Simulation summary

We ran PBEsol on a 2D sheet of In6Ga2TeSe7 (remark: doubtful) and found that its EA is 4.20 eV.

We ran BLYP on a (110)-oriented surface of tetragonal AgAlO2 (I-42d, #122) (8.7 Å thick) and found that its EA is 4.49 eV.

When a (100)-oriented surface of orthorhombic ordered Mg0.5Hg0.5S (Pna21, #33) (14.2 Å thick) is calculated with HSE06, the EA is 4.09 eV.

We ran r2SCAN on a (010)-oriented surface of monoclinic LaCoN3 (C2/m, #12) (6.0 Å thick) and found that its EA is 2.43 eV.

We ran LDA on a (100)-oriented surface of orthorhombic Mg2ZnS2Se (Cmc21, #36) (17.9 Å thick) and found that its EA is 3.58 eV.

When a (100)-oriented surface of zircon-type HoVO4 (7.1 Å thick) is calculated with TASK, the EA is 4.68 eV.

When a (010)-oriented surface of monoclinic Sn2Ge3Se4Te (Cm, #8) (6.1 Å thick) is calculated with PBEsol, the EA is 4.21 eV.

When a (11-20)-oriented surface of trigonal Sr3SSe2 (P-3m1, #164) (8.7 Å thick) is calculated with r2SCAN+D3(BJ)-ATM, the EA is 1.80 eV.

When a film with its surfaces parallel to the (11-20) planes of ordered Mg0.5Hg0.5I (≈8-Å-thick layer, indices in the ordered crystal's lattice basis) is calculated with rVV10, the EA is 3.31 eV.

When a (11-20)-oriented surface of trigonal Rb2LiRhBr6 (P-3m1, #164) (10.9 Å thick) is calculated with PBEsol, the EA is 4.45 eV.

When a (110)-oriented surface of cubic AcOH (F-43m, #216) (8.3 Å thick) is calculated with PBEsol, the EA is 0.94 eV.

We ran HSE06 on an As atom occupying a P lattice site in a sheet of NaAlP2Se6 (25% As substitution) and found that its EA is 3.85 eV.

When a film with its surfaces parallel to the (010) planes of Tl2Se5 (about 12 Å thick, with tellurium in place of the outermost selenium) is calculated with r2SCAN, the EA is 4.29 eV.

When a (001)-oriented surface of cubic CaTiF6 (Fm-3m, #225) (12.3 Å thick) is calculated with LDA, the EA is 4.92 eV.

When a (010)-oriented surface of orthorhombic Mn2ZrWO8 (Cmmm, #65) (3.5 Å thick) is calculated with PBEsol+SOC (remark: not the ground state), the EA is 5.91 eV.

When a (11-20)-oriented surface of hexagonal LaSF (P-6m2, #187) (12.3 Å thick) is calculated with r2SCAN, the EA is 3.05 eV.

We ran r2SCAN on a (100)-oriented surface of tetragonal AgCuIn2Se4 (I-42m, #121) (11.8 Å thick) and found that its EA is 5.21 eV.

We ran SOGGA on a (010)-oriented surface of wolframite-type GaTaO4 (P2/c, #13) (5.6 Å thick) (remark: doubtful: the cells may differ in a second way, such as a distortion that only some of them made, so their differences needn't come from the stated change) and found that its EA is 3.73 eV.

When a (100)-oriented surface of tetragonal Ca4BiTe2Br (I4/mmm, #139) (15.7 Å thick) is calculated with HSE06, the EA is 2.45 eV.

When the (100) surface of Sc2Se2Te (Immm) (7.8 Å film) is calculated with TM, the EA is 3.96 eV.

When a (010)-oriented surface of monoclinic CdSnGe2O6 (C2/c, #15) (10.0 Å thick) is calculated with SG4, the EA is 3.86 eV.

When a (100) film of BaCuSF (about 8 Å thick, with H for the outermost F) is calculated with PBEsol, the EA is 2.04 eV.

When a (100)-oriented surface of tetragonal Ge (P42/mnm, #136) (11.2-Å-thick slab passivated with hydrogen) is calculated with PBEsol, the EA is 3.53 eV.

When a (110)-oriented surface of cubic Ba2AuP (Fm-3m, #225) (13.8 Å thick) is calculated with HSE06, the EA is 2.26 eV.